Calculated properties

With hybrid DFT (HSE06), we obtain for arsenic diffusion via Si¹⁺ → Si²⁺ → O at a -1.2%-strained Si(110)–SiO$_{2}$ interface (model C, entry site 38, Si–Si distance of 2.36 Å, Si–O–Si bond angle of 139°) an energy after the jump minus energy before of 0.580 eV.